r2SCAN meta-GGA run on Si7C (P-43m) finished: highest mode slope = 7.9 cm-1/GPa, highest mode Gruneisen parameter = 1.50, least Gruneisen parameter of modes from 50 cm-1 = -1.45, bulk modulus = 113 GPa
r2SCAN meta-GGA run on EuIrSi3 (I4mm) finished: mean phonon frequency (Eu) = 104 cm-1, mean phonon frequency (Ir) = 141 cm-1, mean phonon frequency (Si) = 275 cm-1
r2SCAN + SOC run on ScInF6 (R-3), conduction-band electrons finished: Seebeck coefficient at 300 K (doping 1e+18 per cm³) = -448 μV/K, Seebeck coefficient at 300 K (doping 1e+19 per cm³) = -254 μV/K, Seebeck coefficient at 300 K (doping 1e+20 per cm³) = -93 μV/K, Seebeck coefficient at 300 K (doping 1e+21 per cm³) = -56 μV/K
r2SCAN+rVV10 run on CsPbPS4 (Pnma) (remark: has imaginary modes) finished: most imaginary phonon frequency = -38 cm-1, highest phonon frequency = 588 cm-1, highest longitudinal phonon frequency at gamma = 587 cm-1
r2SCAN + SOC run on Sr(OH)Cl (P6_3mc), p-type carriers (remark: The holes are so heavy that they may hop rather than move in bands, which the calculation assumes) finished: highest power factor over relaxation time (300 K) = 20 ×10¹⁰ W/(m K² s), highest power factor over relaxation time (600 K) = 22 ×10¹⁰ W/(m K² s), highest power factor over relaxation time (900 K) = 22 ×10¹⁰ W/(m K² s)
r2SCAN meta-GGA run on Mg2GaSbN4 (Pmn21) finished: largest shear thickness coupling k2 = 8.0 %, largest clamped film e31f = 1.05 C/m², largest harvesting figure = 11.9 GPa
r2SCAN + SOC run on ZrSn2Se4 (Pbam), p-type carriers (remark: The undoped crystal's own electrons and holes change the coefficient by 10 μV/K or more up to 10¹⁸ per cm³ at 600 K and up to 10¹⁹ at 900 K, and the second set's often at heavier doping and lower temperature too. Those values hang on the gap, and on giving electrons and holes the same relaxation time. r2SCAN usually makes a gap too narrow. HSE06 gives these bands a gap of 0.99 eV) finished: highest power factor over relaxation time (300 K) = 5.8 ×10¹⁰ W/(m K² s), highest power factor over relaxation time (600 K) = 16 ×10¹⁰ W/(m K² s), highest power factor over relaxation time (900 K) = 26 ×10¹⁰ W/(m K² s)
r2SCAN meta-GGA run on Pd9Si2 (Pnma), at 300 K finished: cubic forces at classical thermal displacements percent of harmonic = 20, four phonon percent of heat carrying phonons scattering = 8, tunnelling percent of conductivity = 34
r2SCAN + SOC run on Li4TiO4 (Cmcm), p-type carriers finished: Seebeck coefficient at 600 K (doping 1e+18 per cm³) = 870 μV/K, Seebeck coefficient at 600 K (doping 1e+19 per cm³) = 672 μV/K, Seebeck coefficient at 600 K (doping 1e+20 per cm³) = 474 μV/K, Seebeck coefficient at 600 K (doping 1e+21 per cm³) = 277 μV/K
GGA-PBEsol run on Fe5Ir (Cmmm) finished: resistivity at 300 K = 11 μΩ cm
r2SCAN + SOC run on Ba3Ir2H12 (P-3m1), holes (remark: The holes are so heavy that they may hop rather than move in bands, which the calculation assumes) finished: Seebeck coefficient at 300 K (doping 1e+18 per cm³) = 770 μV/K, Seebeck coefficient at 300 K (doping 1e+19 per cm³) = 572 μV/K, Seebeck coefficient at 300 K (doping 1e+20 per cm³) = 374 μV/K, Seebeck coefficient at 300 K (doping 1e+21 per cm³) = 186 μV/K
r2SCAN meta-GGA run on La2Be2O5 (C2/c) finished: static dielectric constant = 37 [experiment: static permittivity = 25]
HSE06 + SOC run on Sr2GeN2 (Cmce), holes finished: Seebeck coefficient at 900 K (doping 1e+18 per cm³) = -14 μV/K, Seebeck coefficient at 900 K (doping 1e+19 per cm³) = -7 μV/K, Seebeck coefficient at 900 K (doping 1e+20 per cm³) = 51 μV/K, Seebeck coefficient at 900 K (doping 1e+21 per cm³) = 55 μV/K
r2SCAN+rVV10 run on Si2TeSe3 (Cm) finished: percent change of axes for 1 percent of volume (a) = 0.42, percent change of axes for 1 percent of volume (b) = 0.10, percent change of axes for 1 percent of volume (c) = 0.50
HSE06 + SOC run on BiTeSe3 (P2_1/m) finished: undoped conductivity over relaxation time (best conducting, 300 K) = 180 ×10¹⁸ per Ω m s, undoped conductivity over relaxation time (best conducting, 600 K) = 190 ×10¹⁸ per Ω m s, undoped conductivity over relaxation time (best conducting, 900 K) = 190 ×10¹⁸ per Ω m s, undoped conductivity over relaxation time (second, 300 K) = 55 ×10¹⁸ per Ω m s, undoped conductivity over relaxation time (second, 600 K) = 54 ×10¹⁸ per Ω m s, undoped conductivity over relaxation time (second, 900 K) = 53 ×10¹⁸ per Ω m s
HSE06 + SOC run on InGaAs2 (I-42d) finished: undoped Seebeck coefficient with scattering by density of states (600 K) = -651 μV/K, undoped Seebeck coefficient with scattering by density of states (900 K) = -422 μV/K
r2SCAN + SOC run on ThCr2B6 (Immm) (remark: The undoped crystal's own electrons and holes change the coefficient by 10 μV/K or more up to 10²¹ per cm³ at 300 K, up to 10²¹ at 600 K and up to 10²¹ at 900 K, and the second set's often at heavier doping and lower temperature too. Those values hang on the overlap, and on giving electrons and holes the same relaxation time. r2SCAN can close a real gap) finished: undoped Seebeck coefficient with scattering by density of states (300 K) = 9 μV/K, undoped Seebeck coefficient with scattering by density of states (600 K) = 5 μV/K, undoped Seebeck coefficient with scattering by density of states (900 K) = 4 μV/K
r2SCAN meta-GGA run on half-Heusler HfRhBi finished: highest phonon frequency = 214 cm-1, highest longitudinal phonon frequency at gamma = 213 cm-1, mean phonon frequency = 133 cm-1, Debye temperature of the mean phonon frequency = 255 K, widest phonon gap = 6 cm-1, zero point energy = 24.7 meV/atom
r2SCAN meta-GGA run on NiPd2Zn3 (P4/mmm) finished: superconducting temperature at other mu star (0.10) = 0.00 K, superconducting temperature at other mu star (0.16) = 0.00 K
r2SCAN + SOC run on Cu2Al2TeS3 (C2) finished: undoped Seebeck coefficient (900 K) = -677 μV/K
r2SCAN meta-GGA run on Sr3Ga3NbSi2O14 (P321), at 300 K finished: frequency below which heat is carried in 100 nm grains (50%) = 62 cm-1, frequency below which heat is carried in 100 nm grains (90%) = 265 cm-1
r2SCAN meta-GGA run on Rb3V5O14 (P31m) (remark: without LO-TO splitting) finished: highest zone-center phonon = 1015 cm-1
r2SCAN meta-GGA run on La2ScInO6 (P21/c), at 300 K finished: cubic forces at classical thermal displacements percent of harmonic = 15, four phonon percent of heat carrying phonons scattering = 7, tunnelling percent of conductivity = 10
r2SCAN+U and HSE06 run on h-MnInO3 (P6_3cm) (remark: signs depend on the cell's orientation) finished: piezoelectric strain coefficient (d15) = 1.4 pC/N, piezoelectric strain coefficient (d31) = 1.3 pC/N, piezoelectric strain coefficient (d33) = -2.8 pC/N